Calculated properties

According to r2SCAN, MnTl₂Bi₂ in Ibam has a ρ of 9.87 g/cc, an E_compound − E_competing phases of 89 meV per atom, an energy of cohesion of 2.34 eV/atom and a N(E_F) of 0.42 per eV per atom.

At the r2SCAN level, Li₃Mn₂NiP₃ in P4/nmm shows a ρ of 3.38 g/cc, an E_compound − E_competing phases of 53 meV per atom, an energy of cohesion of 3.58 eV/atom and a N(E_F) of 0.16 per eV per atom.

At the PBE level, CsZnSbAs in P4/nmm shows a ρ of 5.07 g/cc, an E_compound − E_competing phases of 45 meV per atom, an energy of cohesion of 2.18 eV/atom and a N(E_F) of 0.35 per eV per atom.

At the r2SCAN level, LaCuPb in P6₃mc shows a ρ of 8.91 g/cc, an energy of cohesion of 4.08 eV/atom and a N(E_F) of 0.10 per eV per atom.

According to r2SCAN, Sr₃MoO₆ in R3̄ has a ρ of 4.74 g/cc, an E_compound − E_competing phases of 27 meV per atom and an energy of cohesion of 5.65 eV/atom.

According to r2SCAN, BeAl2C2 in I-42d has a ρ of 2.89 g/cc, an E_compound − E_competing phases of -4 meV per atom and an energy of cohesion of 5.49 eV/atom.

According to r²SCAN+rVV10, cubic perovskite CsCaCl₃ in Pm3̄m has a ρ of 3.00 g/cc and an energy of cohesion of 4.08 eV/atom. Measurements on CsCaCl3 (Pm-3m) find a density of 2.9 g/cm³.

According to PBE, Rb2CeCl6 in Fm-3m has a ρ of 2.84 g/cc, an E_compound − E_competing phases of -83 meV per atom and an energy of cohesion of 3.67 eV/atom.

According to r²SCAN+rVV10, RbAlC in C2/m has a ρ of 2.96 g/cc, an E_compound − E_competing phases of 462 meV per atom and an energy of cohesion of 3.77 eV/atom.

According to r2SCAN, NiCr₂Se₄ in C2/m has a ρ of 6.04 g/cc, an E_compound − E_competing phases of 0 meV per atom and an energy of cohesion of 3.80 eV/atom.

At the r2SCAN level, ZrNi₄Cu in F4̄3m shows a ρ of 8.73 g/cc, an E_compound − E_competing phases of -38 meV per atom, an energy of cohesion of 5.04 eV/atom and a N(E_F) of 0.59 per eV per atom.

At the PBE level, HfS₂ in P3̄m1 shows a ρ of 5.08 g/cc, an E_compound − E_competing phases of -85 meV per atom and an energy of cohesion of 5.75 eV/atom. When it is measured, the density is 6.03 g/cm³.

At the r2SCAN level, LiRh₄S₈ in P3̄m1 shows a ρ of 5.02 g/cc, an E_compound − E_competing phases of 110 meV per atom, an energy of cohesion of 4.20 eV/atom and a N(E_F) of 0.40 per eV per atom.

At the r2SCAN level, orthorhombic FeAlO₃ shows a ρ of 4.42 g/cc, an E_compound − E_competing phases of 27 meV per atom and an energy of cohesion of 5.83 eV/atom.

According to r2SCAN, MgCoNiGa in F4̄3m has a ρ of 6.98 g/cc, an energy of cohesion of 3.68 eV/atom and a N(E_F) of 0.29 per eV per atom.

At the r²SCAN+U level, Mn₃O₄F in Cmcm shows a ρ of 4.30 g/cc and an E_compound − E_competing phases of 99 meV per atom.